First-principles data

At the HSE12 level, the (010) face of Cs₂CaCd₂S₄ in C2/m (slab thickness = 6.3 Å) (remark: doubtful: the cell's symmetry or starting geometry may have kept it from a lower structure) shows a theoretical band gap Eg of 2.2 eV.
According to rMS-RPBEl, the Bi_Sb defect in RhZnSb in F-43m (substitution level 1/8) has a density of states within about 0.4 eV of the Fermi energy of 0.541 states/eV per atom.
According to r2SCAN meta-GGA, the (0001) surface of Sc4RhNi2 in R-3m (7.2 Å film) has a density of states within about 0.2 eV of the Fermi energy of 0.606 states/eV per atom.
At the optPBE-vdW level, the (001) surface of Zr3Al2O in P4132 (5.5 Å film) shows a CBM depth below vacuum of 3.6 eV.
At the DFT-LDA level, the (110) face of Sr₃BeN₂O in P4/mmm (slab thickness = 13.2 Å) (remark: doubtful: it includes the strain energy of another functional's geometry) shows a surface energy σ of 0.7 J m⁻².
According to HSE12s, the V_Mg⁰ defect (next to 4 Au, 6 Mg and 4 Zn) in Mg₃Au₂Zn in P4/mmm (24-site supercell) has a density of states within about 0.4 eV of the Fermi energy of 0.249 states/eV per atom.
According to DFT (PBEsol), the (110) face of Sc₂RuSn in P4/mmm (slab thickness = 6.8 Å) has a workfunction of 4.1 eV.
According to DFT (PBEsol), NaZn₂AlSeS₃ in Cm has a volume of 22 A^3/atom.
At the DFT-LDA level, the V_Cu⁰ defect in ScHf₂NiCu₂Al₃ in Amm2 (36-site supercell) shows a density of states within about 0.4 eV of the Fermi energy of 0.636 states/eV per atom.
At the DFT (PBEsol) level, KLiTlSb in R3m shows a wavenumber of the lowest-lying optical phonon at the Brillouin zone centre (negative if imaginary) of 75.42 1/cm.
According to optPBE-vdW, Bi substituting for Al (site 1 of 7) in MoAl4 in Cm (8.33% Bi) has a density of states within about 0.4 eV of the Fermi energy of 0.318 states/eV per atom.
According to DFT (PBEsol), the (10-10) face of Cs₂PbCl₆ in P-3m1 (slab thickness = 6.3 Å) has a surface energy σ of 0.1 J m⁻².
According to r²SCAN+D3(BJ)-ATM, the In_As⁰ defect (site 3 of 5) in In₄Ga₄P₃As₅ in P3m1 (48-atom host supercell, chemical potentials taken from the elemental phases) has a formation enthalpy of 2.4 eV.
At the PET-MAD-S 1.6 (machine-learned potential) level, the Zrᵢ⁰ defect in Zr₂Cu₂Ga₃ in P2₁/m (28-atom host supercell, chemical potentials taken from the elemental phases) shows a formation enthalpy of 3.4 eV.
According to r2SCAN meta-GGA, the (110) surface of Sc2RuBi in P4/mmm (6.9 Å film) has a mean NN distance of 2.840 Å, a film thickness (nucleus to nucleus) of 4.879 Å and a minimum nearest-neighbour distance of 2.583 Å.
At the r2SCAN meta-GGA level, Co₃RhSb₈ in P1 shows an avg. distance from Co to its 6 NNs of 2.555 Å.
According to DFT (PBEsol), Sc substituting for Co in Co in Fm-3m (1 in 27) has an a of 3.495 Å, an average distance from the dopant site to its 12 nearest neighbors of 2.548 Å and a change in cell volume per atom of 2.413 %.
According to r²SCAN+SOC, the (110) face of MgIrZn in I4mm (slab thickness = 13.3 Å) has a density of states within about 0.2 eV of the Fermi energy of 0.396 states/eV per atom.
At the r2SCAN meta-GGA level, the In_Si defect in chalcopyrite MgSiAs₂ in I-42d (substitution level 1/16) shows a substitutional energy of 0.8 eV.
At the DFT-LDA level, the (0001) surface of Mn2Ga2Sn in P-3m1 (9.9 Å film) (remark: doubtful: it includes the strain energy of another functional's geometry) shows a surface energy σ of 1.9 J m⁻².
According to r²SCAN+rVV10, NiAgCu₂ in P4/mmm has a density of states within about 0.4 eV of the Fermi energy of 0.647 states/eV per atom.
At the HSE12s level, a (101)-oriented film of CaGe₃ (approx. thickness 13 Å, Sn instead of the outermost Ge) shows a theoretical band gap Eg of 0.0 eV.
According to PBEsol+D3(BJ), the As_Se defect (site 2 of 4) in PbCd₅Se₆ in R3 (substitution level 1/24) (remark: doubtful: it includes the strain energy of another functional's geometry) has a substitutional energy of 1.6 eV.
According to r²SCAN+D3(BJ), HfZrV₂S₈ in C2/m has an average spacing between neighboring layers of 5.726 Å.
According to r2SCAN meta-GGA, the Cd_Na defect in RbNaS in P4/nmm (substitution level 1/8) has an a of 4.693 Å, a c of 7.652 Å, an average distance from the dopant site to its 4 nearest neighbors of 2.845 Å and a change in cell volume per atom of 1.390 %.
At the r2SCAN meta-GGA level, the Au_Cu defect in HfCuSn in P31m (substitution level 1/9) shows a density of states within about 0.4 eV of the Fermi energy of 0.418 states/eV per atom.
According to r²SCAN-L, the V_Mo⁰ defect in MgMoO₄ in Cmcm (36-atom host supercell, chemical potentials taken from the elemental phases) (remark: doubtful: it includes the strain energy of another functional's geometry) has a formation enthalpy of 12.0 eV.
According to r2SCAN meta-GGA, a neutral Ge vacancy in Ag2HgGeS2Te2 in Fmm2 (32-atom cell) has a maximum host-atom displacement of 0.648 Å.
At the r2SCAN meta-GGA level, a neutral Ir vacancy (site 2 of 2) in MoIr6Rh in P-6m2 (24-atom cell, from the pure elements) shows a formation enthalpy of 1.8 eV.
At the r²SCAN+D3(BJ) level, the V_Sn⁰ defect in CdSnAs₂ in P-4m2 (32-atom host supercell, chemical potentials taken from the elemental phases) (remark: doubtful) shows a formation enthalpy of 3.2 eV.
At the HSE06 hybrid DFT level, the (100) face of CoI₂O₆ in P2₁ (slab thickness = 10.8 Å) shows an E_vac − E_VBM of 7.0 eV.
According to HSE06 hybrid DFT, Hg substituting for Ag in NaAg3TiTe4 in P-43m (1 in 12) (remark: doubtful) has a theoretical largest gap near EF of 0.644 eV.